Simulation summary

We ran r²SCAN on LaAgOSe [P4/nmm, No. 129] (at 300 K) and found that its lattice thermal conductivity κ_L is 1.8 W m⁻¹ K⁻¹, its monoisotopic lattice thermal conductivity is 1.8 W m⁻¹ K⁻¹, its lattice thermal conductivity at a grain size of 100 nm is 1.6 W m⁻¹ K⁻¹, its lattice contribution to the thermal diffusivity is 0.93 mm²/s, its isochoric heat capacity per unit volume is 1.91 MJ/(m³ K) and its heat-capacity-weighted anharmonic linewidth (% of frequency) is 7.0.

When Ac2GeCl2 [P-3m1, No. 164] (at 300 K) is calculated with r2SCAN+rVV10, the median free path of the heat carriers is 43 nm, the median speed of heat-carrying phonons is 1.9 km s⁻¹ and the median phonon scattering time for heat-carrying modes is 20 ps.

When holes in BaAgNbS4 [P2_1/m, No. 11] is calculated with HSE06 with spin–orbit coupling, the thermoelectric power (TEP) at 300 K with doping of 1e+18 per cubic centimetre is 589 uV/K, the thermoelectric power (TEP) at 300 K with doping of 1e+19 per cubic centimetre is 392 uV/K, the thermoelectric power (TEP) at 300 K with doping of 1e+20 per cubic centimetre is 207 uV/K and the thermoelectric power (TEP) at 300 K with doping of 1e+21 per cubic centimetre is 79 uV/K.

When Na3Gd(CO3)3 [Ama2, No. 40] is calculated with r2SCAN and HSE06, the stiffness coefficient c11 is 149 GPa, the stiffness coefficient c12 is 38.7 GPa, the stiffness coefficient c13 is 49.1 GPa, the stiffness coefficient c22 is 139 GPa, the stiffness coefficient c23 is 47.5 GPa and the stiffness coefficient c33 is 80.1 GPa.

When RhPTe [P213] (at 600 K) is calculated with r²SCAN, the frequency below which phonons contribute 50% of κ_L is 68 cm⁻¹ and the frequency below which phonons contribute 90% of κ_L is 129 cm⁻¹.

When MoPd4 [I4/m, No. 87] is calculated with r²SCAN, the intrinsic resistivity at 300 K is 25.0 uOhm cm.

When GaAl3As4 [P-43m, No. 215] is calculated with r²SCAN, the main Raman peak position is 243 cm⁻¹, the percent area of the most intense Raman band is 39, the Raman scattering efficiency of the most intense mode is 630 ×10⁻⁹ per cm per sr, the total Raman scattering efficiency is 1600 ×10⁻⁹ per cm per sr and the orientationally averaged clamped-ion permittivity is 8.95.

We ran r²SCAN on Sr2RhO4 [I4/mmm, No. 139] (remark: has imaginary modes) and found that its wavenumber of the most imaginary phonon mode is -137 cm⁻¹.

We ran r2SCAN and r2SCAN+rVV10 on SrLa2Se4 [I-42d, No. 122] (remark: signs depend on the cell's orientation) and found that its Pockels coefficient r41 is -1.05 pm/V and its Pockels coefficient r63 is -0.46 pm/V.

We ran r2SCAN with spin–orbit coupling on BiS2 [P21] (remark: The undoped crystal's own electrons and holes change the coefficient by 10 μV/K or more up to 10¹⁸ per cm³ at 600 K and up to 10¹⁹ at 900 K, and the second set's often at heavier doping and lower temperature too. Those values, of which some even have their sign reversed, hang on the gap, and on giving electrons and holes the same relaxation time. r2SCAN usually makes a gap too narrow. HSE06 gives these bands a gap of 0.96 eV) and found that its n_i(600 K) is 9.7e+16 cm^-3 and its n_i(900 K) is 2.1e+18 cm^-3.

We ran r²SCAN on La3CuGeS7 [P6_3, No. 173] (at 300 K) and found that its phonon frequency below which 50% of the heat is carried for a grain size of 100 nm is 44 cm⁻¹ and its phonon frequency below which 90% of the heat is carried for a grain size of 100 nm is 103 cm⁻¹.

We ran r²SCAN on CdAs2O6 [P-31m] and found that its distance to the convex hull is 0.0 meV/atom, its atomisation energy per atom is 4.06 eV per atom and its mass density is 5.97 g/cm3.

We ran HSE06 with spin–orbit coupling on holes in MgZnO2 [P3m1, No. 156] and found that its thermoelectric power (TEP) at 900 K with doping of 1e+18 per cubic centimetre is 874 uV/K, its thermoelectric power (TEP) at 900 K with doping of 1e+19 per cubic centimetre is 676 uV/K, its thermoelectric power (TEP) at 900 K with doping of 1e+20 per cubic centimetre is 478 uV/K and its thermoelectric power (TEP) at 900 K with doping of 1e+21 per cubic centimetre is 284 uV/K.

When Hf2ON2 [I4/mmm, No. 139] is calculated with r²SCAN, the average static dielectric constant is 11.7, the average polar optical phonon (POP) energy is 93 meV and the ⟨ħω_ph⟩ is 47 meV.

We ran HSE06 on Er3CuGeS7 [P6_3, No. 173] and found that its clamped-ion dielectric permittivity ε(∞) is 6.69, its refractive index is 2.59, its double refraction is 0.021, its normal-incidence reflectivity from ε_∞ is 0.196 and its electronic polarizability volume is 37.5 Å³ per formula unit.

We ran HSE06 on Sr3GeO [Imma, No. 74] and found that its clamped-ion dielectric permittivity ε(∞) is 11.5, its refractive index is 3.39, its double refraction is 0.097, its normal-incidence reflectivity from ε_∞ is 0.297 and its electronic polarizability volume is 23.6 Å³ per formula unit.